Simulation summary

initially bare Si(100), with buckled dimers (p(2×2)), after adding 13.5 F per nm², one impact of a neutral 25 eV Kr atom, incident along the normal, on a line that passes 0.72 Å from F 1.0 Å above the top and 1.81 Å from Si 0.2 Å below the top, slab at 0 K, depths below the host's highest atom, negative above it / r²SCAN molecular dynamics (remark: the total energy wasn't well conserved; one trajectory, not a mean) / lattice kinetic energy of the slab at time 1.3 fs 0.00 eV / lattice kinetic energy of the slab at time 9.8 fs 0.00 eV / lattice kinetic energy of the slab at time 18.5 fs 0.07 eV / lattice kinetic energy of the slab at time 27.7 fs 2.09 eV / lattice kinetic energy of the slab at time 29.8 fs 3.23 eV / lattice kinetic energy of the slab at time 40.2 fs 10.41 eV
m-HfO2, complex formed by a C atom occupying an O lattice site and a Mg atom occupying a Hf lattice site, charge +1, spin 1/2, on the O site with 3 Hf at a mean 2.08 Å, about C1 symmetry, nucleus: O with 1 C at 1.41 Å, 2 Hf at 2.22 to 2.42 Å and 1 Mg at 2.34 Å, 1.41 Å from the atom with the most spin / hybrid DFT (HSE06) / integrated p spin density inside the atomic PAW sphere 0.088 electrons
one Nb atom on a free-standing 1H-WS2 sheet missing one complete WS_6 trigonal prism, adatom binding site, substrate supercell of 74 atoms / r²SCAN+rVV10 / HOMO level, with the atom-side vacuum level as zero -5.72 eV / LUMO energy relative to the vacuum level on the atom's side -5.24 eV
MoCl5 adsorbed on a silicon-terminated Mo3Si(110) slab precovered with 7.4 chlorine atoms per nm², in-plane cell area 1.35 nm² / optB88-vdW//rev-vdW-DF2 (remark: the same calculation in rev-vdW-DF2 missed its lab check on clean surfaces; the layer rearranges into a higher form than its reference, and a lower one may exist; it may split as it lands; it binds differently on the clean surface) / ΔE_ads relative to the clean surface (positive = weaker adsorption) 2.64 eV
an O vacancy with added NH near the interface of amorphous HfO2 on amorphous Al2O3, 0.1 Å into the amorphous Al2O3 from interface 1 / hybrid DFT (HSE06) (remark: one site in one model; its depth differs with its charge) / net spin moment of the cell at charge +3 1 μB / largest Hirshfeld-projected spin on any one atom, an N atom, charge state +3 0.64 μB
TS for C penetration into the Si/Ti-terminated Ti5Si3(0001) surface, C areal density 2.1 nm⁻², path endpoints: lowest-energy subsurface sites ≤ 2.15 Å and 2.15–4.3 Å deep / rev-vdW-DF2 / height of C relative to the top atomic plane of the clean surface -2.38 Å / minimum C–Ti interatomic distance 1.94 Å / minimum C–Si interatomic distance 2.07 Å / net Bader charge of C -1.83 e
amorphous ternary oxide containing indium and gallium in a mole ratio of 1 to 1, O atom (bonded to 2 In and 1 Ga at 1.83 to 2.13 Å), sample 6, generated by quenching, no defect introduced / LAK on r²SCAN geometries (remark: such values missed their lab check; a learned potential made the glass) / nuclear quadrupole coupling constant C_Q of ¹⁷O 3.90 MHz
4H-SiC, complex formed by a Cl atom occupying a C lattice site and a vanadium atom occupying a Si lattice site, 4H polytype, charge +2, spin 1, on the quasi-cubic site of C and the quasi-cubic site of Si, about C3v symmetry, nucleus: Si with 4 C at 1.85 to 1.93 Å, 2.68 Å from the atom with the most spin, mean of 3 alike / r²SCAN on HSE06 geometries / integrated spin magnetization in the atom's Voronoi volume 0.019 electrons
gaseous MgCl(OH), name: chloro(hydroxo)magnesium / binary-encounter-Bethe (BEB) theory on G0W0 levels//ωB97X-D3(BJ) (remark: this method missed its lab check) / maximum total electron-impact ionization cross section 8.21 Å²
elementary step *SiFI2 → *SiI2 + *F on the Ni/Si-terminated (010) facet of NiSi in the cell setting with b < a < c / harmonic transition-state theory on r²SCAN+rVV10//rev-vdW-DF2 (remark: the same calculation in rev-vdW-DF2 missed its lab check on barriers; further bonds break past the saddle) / 200 °C forward rate constant, log10(k/s⁻¹) 5.8 / 300 °C forward rate constant, log10(k/s⁻¹) 7.0 / 400 °C forward rate constant, log10(k/s⁻¹) 7.8 / log10 of the backward rate constant in site⁻¹ s⁻¹ at 300 °C and unit coverages -0.8
scission of surface-bound SiH3SiHSiH2 into surface-bound SiH3SiH and SiH2 on the Co/Si termination of CoSi2(110) / optB88-vdW//rev-vdW-DF2 (remark: not checked against measurements) / ΔE_rxn (species adsorbed separately) -0.50 eV
Mn at the coincidence interface of Ru(0001) with bcc Ta(110), one solute atom per 0.76 nm², matched at 6:5 surface cells, rotated by 19.5°, Ta strained by 0.2% and -1.8% / DFT (r2SCAN) (remark: not checked against measurements; an idealized interface, with no sites tried inside the Ta; the conductor would break within itself first) / impurity segregation energy at the cleaved Ta surface with respect to a substitutional site in the Ru bulk (negative values favour segregation) 0.03 eV
reaction 5 Mo(C6H6)2(g) + 3 SiCl4(g) + 6 H2(g) -> Mo5Si3(s) + 10 C6H6(g) + 12 HCl(g), per formula unit of Mo5Si3 / CCSD(T) with measured sublimation enthalpies and rev-vdW-DF2's formation energy of the solid / heat of reaction at 298 K (ΔH) -2.69 eV
formation of HCO* and H* from HCHO* on the Rh(111) slab with EtCp preadsorbed at a surface density of 1.9 nm⁻², in-plane cell area 1.57 nm² / r²SCAN+rVV10//rev-vdW-DF2 (remark: not checked against measurements; the slab's lower magnetic state isn't used) / ΔE_rxn (species adsorbed separately) -0.74 eV
Pt-for-Ru substitution in amorphous Ru37Ta37N26, sample mean, one value per site / DFT (r2SCAN) (remark: not checked against measurements; a learned potential made the glass; only 1 site gave a value; sites were chosen for an easy hop of the host's atom) / E_b(solute–V_Ru), neighbouring pair, positive for attraction 0.10 eV / vacancy-assisted diffusion activation energy measured from the Ru self-diffusion value (difference of migration barriers, less the binding to the vacancy) -0.49 eV
wurtzite GaN (space group P63mc), As on N's site next to Be on Ga's site, charge 0, spin 1/2, about Cs symmetry, nucleus: N with 1 Be at 1.73 Å and 3 Ga at 1.94 to 1.98 Å, 3.02 Å from the atom with the most spin / hybrid DFT (HSE06) (remark: the sign means little, as η is near 1) / ¹⁴N nuclear quadrupole coupling constant -0.83 MHz / quadrupole asymmetry parameter 0.90